First-principles data

shorted thin-film capacitor of wurtzite-structured Zn$_{0.67}$Mg$_{0.33}$O(0001) with Zr-terminated ZrN(111) as top and bottom electrodes, t = 8 cation planes, chain-ordered alloy with zigzag chains of the less abundant cation, B1 ZrN lattice-matched to the film by strain, single domain, numbering starting at the interface P points away from by r²SCAN+rVV10 (remark: not checked against measurements; an interface reacted) -> out-of-plane polar offset Δz(cation–anion) at cation plane 1 2.12 angstrom, out-of-plane polar offset Δz(cation–anion) at cation plane 2 0.59 angstrom, out-of-plane polar offset Δz(cation–anion) at cation plane 3 0.59 angstrom, out-of-plane polar offset Δz(cation–anion) at cation plane 4 0.58 angstrom, out-of-plane polar offset Δz(cation–anion) at cation plane 5 0.58 angstrom, out-of-plane polar offset Δz(cation–anion) at cation plane 6 0.57 angstrom
monoclinic ZrO2 (P21/c), Pd on Zr's site, charge +2, spin 1, about C1 symmetry, nucleus: O with 1 Pd at 2.10 Å and 3 Zr at 2.20 to 2.53 Å, 3.13 Å from the atom with the most spin by PBEsol on HSE06 geometries (remark: a lower, rearranged state exists) -> isotropic hyperfine interaction with the oxygen-17 nucleus -3.98 MHz, ¹⁷O anisotropic HFCC A$_{aniso}$ (A∥ = A$_{iso}$ + 2A_aniso) -5.11 MHz, nuclear quadrupole coupling constant of ¹⁷O -5.13 MHz, Voronoi spin population of the atom 0.069 electrons